DFT results

Task: estimate the SCAN result for tetragonal SnAuCo2 (P4/mmm, No. 123).
Answer: magnetic moment 0.71 μ_B/atom

Q: What does MS0 give for tetragonal MoMnSr2O6 (I4/m, No. 87) (remark: doubtful)?
A: The magnetic moment is 0.10 μ_B/atom.

Q: What does OFR2 give for trigonal Pt2V2Se5Te3 (P3m1, No. 156)?
A: The magnetic moment is 0.21 μ_B/atom.

Q: What does LDA give for tetragonal Ga4Fe5Mn (P4/mmm, No. 123) (shear strain of +2.25% between the [100] and [001] directions)?
A: The magnetic moment is 0.42 μ_B/atom.

Q: What does SOGGA give for rhombohedral Re2Ba6N6O (R-3, No. 148) (+0.8% isotropic strain within the (0001) plane)?
A: The magnetic moment is 0.00 μ_B/atom.

Q: What does PBEsol give for monoclinic FeSi (P21/c, No. 14) (uniaxial [100] strain of +1.6%)?
A: The magnetic moment is 0.37 μ_B/atom.
Experimentally, unstrained FeSi (phase not stated) has a saturation moment per atom of 0.1 μB (5 K, disordered alloy, per Fe atom, magnetisation measurements).

Q: What does vdW-DF give for tetragonal Cu2PtMn (P4/mmm, No. 123)?
A: The magnetic moment is 1.15 μ_B/atom.

Task: estimate the OFR2 result for cubic Co7Zr (Fm-3m, No. 225) (lattice parameters set to ZrIr7 values).
Answer: magnetic moment 1.32 μ_B/atom

Task: estimate the rMS-RPBEl result for cubic Co8Mn4VTa3 (Pm-3m, No. 221) (+1.5% isotropic strain within the (111) plane).
Answer: magnetic moment 1.51 μ_B/atom

Q: What does HSE06+D3 give for triclinic C8H12Cl4N4O2V2 (P-1, No. 2) (P = 0.5 GPa)?
A: The magnetic moment is 0.06 μ_B/atom.

Q: What does PBEsol give for monoclinic Ag6Pd2Cr (C2/m, No. 12)?
A: The magnetic moment is 0.44 μ_B/atom.

Q: What does HSE06 give for rhombohedral WCoY2O6 (R-3, No. 148)?
A: The magnetic moment is 0.30 μ_B/atom.

Q: What does r2SCAN give for rhombohedral Al2Cr5CN2 (R-3m, No. 166) (AFM stacking of FM (11-20) layers)?
A: The magnetic moment is 0.00 μ_B/atom.

Task: estimate the SCAN0 result for cubic FeLaSrBaO6 (F-43m, No. 216) (remark: not the ground state).
Answer: magnetic moment 0.30 μ_B/atom

Task: estimate the N12 result for cubic Pd3V (Pm-3m, No. 221) (parallel spin alignment).
Answer: magnetic moment 0.32 μ_B/atom

Task: estimate the PBEsol result for BaSrScFeO6 (F-43m).
Answer: magnetic moment 0.30 μ_B/atom